1. indium on the silicon site near the interface of a-SiO2 on a-InGaZnO4, 2.1 Å into the amorphous SiO2 from interface 1, at a site bonded to 4 O: HSE06 (remark: one site in one model; a metastable level; includes a wider rearrangement of the stack; involves a charge at which the stack's own anions bond to each other; not converged with the cell's size; its depth differs with its charge; this method missed its lab check) ε(+1/0) − E_VBM, a-InGaZnO4 1.42 eV, depth of the (+1/0) defect level below the conduction band edge of amorphous InGaZnO4 1.21 eV, ε(+1/0) − E_VBM, a-SiO2 1.94 eV, depth of the (+1/0) defect level below the conduction band edge of amorphous SiO2 5.53 eV
2. a Ga vacancy with added 2 H near the interface of amorphous Al2O3 on amorphous InGaZnO4, 2.2 Å into the amorphous InGaZnO4 from interface 1: r²SCAN (remark: one site in one model; a metastable level in HSE06; the glass itself may hold the carrier; the passivant doesn't stay bonded at the defect; includes a wider rearrangement of the stack; an unsure charge correction; the same calculation in HSE06 missed its lab check) ε(0/-1) − E_VBM, a-InGaZnO4 0.32 eV
3. Ga on Hf's site near the interface of amorphous HfO2 on amorphous InGaZnO4, 0.6 Å into the amorphous HfO2 from interface 2, at a site bonded to 8 O: HSE06 (remark: one site in one model; a metastable level; this method missed its lab check) ε(0/-1) − E_VBM, a-InGaZnO4 1.45 eV, depth of the (0/-1) defect level below the conduction band edge of amorphous InGaZnO4 1.17 eV, ε(0/-1) − E_VBM, a-HfO2 0.94 eV, depth of the (0/-1) defect level below the conduction band edge of amorphous HfO2 4.62 eV